| crystal | symmetry | case | method | result |
|---|---|---|---|---|
| Y₂Al₂C₃ | R3̄m | temperature: 600, bands: hse06, doping: 20 | Boltzmann transport at a constant relaxation time (r²SCAN's bands fitted to HSE06's, with spin-orbit coupling) | constant-relaxation-time thermoelectric power for 10²⁰ holes/cm³ at 600 K 272 uV/K; hole conductivity effective mass m*c (p = 10²⁰ cm⁻³, T = 600 K) 0.97 m_0; p-type Fermi surface complexity factor Nv*K* at 10²⁰ cm⁻³ and 600 K 3.5; maximum p-type power factor at 600 K (τ = 10 fs) 56.0 μW/(cm K²); doping-optimized p-type power factor along the most favorable axis at 600 K for a 10 fs scattering time 71.4 μW/(cm K²); best-to-worst-axis S²σ ratio at 600 K, at the hole concentration that maximizes the best-axis S²σ 2.6 |
| SrCa₂PbSe₃S | P4/mmm | - | r²SCAN | cell volume per atom 27.6 Å³ per atom |
| ZrNbO₃N | P2₁/c | gap: G0W0, wavelength: 589, thickness: 500 | an independent-particle absorption spectrum (r²SCAN, shifted to G0W0's gap) | computed absorption onset relative to the band gap 0.06 eV; n at 589 nm 2.66; birefringence at 589 nm 0.199 |
| SrLa₂C₆ | P2₁/c | temperature: 900, bands: hse06, carriers: electrons, doping: 19 | strained cells' levels (r²SCAN, without spin-orbit coupling) | CBM deformation potential E_def 2.9 eV |